Simulation summary

[DFT (r2SCAN)] sodium uranium sulfide Na3US4 (Cmmm, no. 65): mean atomic volume = 22.6 Å³/atom
[r2SCAN+rVV10] SiAsTe3 (R-3): incompressibility = 28 GPa
[hybrid DFT (HSE06)] sodium manganese bromide NaMn5Br12 (C2/m, no. 12): max. abs. magnetic moment per Mn atom (within atomic spheres) = 4.56 Bohr magnetons
[DFT (r2SCAN)] gold scandium nitride AuSc4N3 (P6_3/mmc, no. 194): net magnetization = 0.082 T, degree of spin polarisation at the Fermi energy = -34 %
[hybrid DFT (HSE06)] RbAlTi2O6 (C2/c): calculated direct gap Eg^dir = 4.90 eV, calculated fundamental gap including spin–orbit effects = 4.86 eV
[DFT (r2SCAN)] Na3Lu(CO3)3 (Ama2, no. 40): ΔEf = -2.13 eV per atom
[r2SCAN + SOC] UO2Cl2 (Pnma, no. 62): valence-band spin splitting Δv = 0.00 meV, valence-band spin-splitting constant = 0.00 eV Å, conduction-band spin splitting = 0.00 meV, spin-splitting strength α in the conduction band = 0.00 eV Å
[DFT (r2SCAN)] Ti5Ir4In intermetallic (P4/mmm, no. 123): titanium 3d density of states at the Fermi energy per eV per titanium atom = 0.82, iridium 5d density of states at the Fermi energy per eV per iridium atom = 0.25, indium 5s density of states at the Fermi energy per eV per indium atom = 0.023, indium 5p density of states at the Fermi energy per eV per indium atom = 0.15
[r2SCAN+rVV10] C10H4Br2N4S4 (P2_1/c, no. 14): S 3p orbital occupancy per atom = 3.3, band center ε_3p − E_VBM of occupied S states = -4.43 eV, Br 4p orbital occupancy per atom = 5.0, band center ε_4p − E_VBM of occupied Br states = -3.49 eV
[r2SCAN+U+rVV10 shifted to the HSE06 gap] thallium iron chloride TlFeCl3 (C2/c, no. 15): photon energy at which the direct absorption coefficient reaches 1 μm⁻¹ = 3.58 eV, calculated absorption onset energy minus bandgap = 0.03 eV, photon energy at which the direct absorption coefficient reaches 10 μm⁻¹ = 5.12 eV, direct optical absorption coefficient α at λ = 589 nm = 0.00 per μm, η_max of an ideal 0.5 μm thick solar cell (direct transitions only) = 0.4 %
[DFT (r2SCAN)] LaYAuZn (P4mm): on-site magnetic moment m_La = 0.10 Bohr magnetons
[r2SCAN+rVV10] europium gallium selenide EuGa2Se4 (Cccm, no. 66): size of the Ga NMR quadrupolar coupling CQ = 9.08 MHz, maximum gallium nuclear quadrupole resonance (NQR) frequency = 4.70 MHz
[r2SCAN+rVV10] PdSe2Br6 (P-1, no. 2): ΔE_hull = 4 meV/atom, cohesive energy (E_coh) = 2.32 eV per atom, density = 4.55 g cm⁻³
[r2SCAN+rVV10 shifted to the HSE06 gap] C11H13ClN2O2 (P21): refractive index in the long-wavelength limit = 1.75, ion-clamped dielectric constant = 3.07, optical constant n at 589 nm = 1.80, birefringence Δn at long wavelengths = 0.224, birefringence Δn at 589 nm = 0.262, Abbe's number = 22
[DFT (r2SCAN)] Ra2PoF8 (Imm2, no. 44): shortest Po–F bond length = 2.12 Å, shortest Ra–F bond length = 2.70 Å
[DFT (r2SCAN)] hafnium titanium arsenide HfTi2As (Cmcm, no. 63): magnitude of the Ti spin magnetic moment with spin-orbit coupling = 0.15 Bohr magnetons
[hybrid DFT (HSE06)] SrSiH6 (R-3m, no. 166): calculated direct gap Eg^dir = 3.94 eV, calculated fundamental gap including spin–orbit effects = 2.93 eV
[DFT (r2SCAN)] MnPt8Al2 (C2/m): ρλ product along the least favorable axis = 26.1 ×10⁻¹⁶ Ω m²
[DFT (r2SCAN)] V6MnGa5 (Cmmm): ρλ product along the least favorable axis = 52.4 ×10⁻¹⁶ Ω m²
[r2SCAN+rVV10 shifted to the HSE06 gap] CaFe(NO)(CN)5·4H2O (P-1, no. 2): n (λ = 589 nm, E at 11° to a) = 1.65, 589 nm refractive index along an indicatrix axis inclined at 22° to b = 1.67, refractive index at 589 nm nearly normal to the ab plane = 1.87
[DFT (r2SCAN)] Au5Zn3In intermetallic (P6_3/mcm, no. 193): electric field gradient Vzz at Zn = 3.54 ×10²¹ V/m², EFG asymmetry parameter η at the Zn site = 0.41, size of the Zn NMR quadrupolar coupling CQ = 10.4 MHz, maximum zinc nuclear quadrupole resonance (NQR) frequency = 3.04 MHz
[r2SCAN+U+rVV10] MnSiF6·6H2O (P-3, no. 147): calculated E_gap = 4.02 eV
[DFT (r2SCAN)] strontium iridium germanide Sr3Ir2Ge4 (C2/m, no. 12): unscreened free-electron (Drude) plasma energy = 3.45 eV, smallest eigenvalue of the unscreened plasma frequency tensor = 1.19 eV, lowest bulk plasmon energy = 13.68 eV, αs (opaque sample) = 53 %, VLT (10 nm film) = 41 %, hyperbolic spectral bandwidth Δ(ħω) = 0.56 eV
[DFT (r2SCAN)] Ca3Pd8In (R3m) (remark: metallic, and in good metals electrons carry most of the heat): ratio of bulk to shear moduli (K/G) = 2.89, longitudinal sound velocity vL = 4.43 km s⁻¹, vt = 2.16 km s⁻¹, average sound velocity = 2.42 km s⁻¹, Debye temperature = 273 K, theoretical minimum κL = 0.70 W/m-K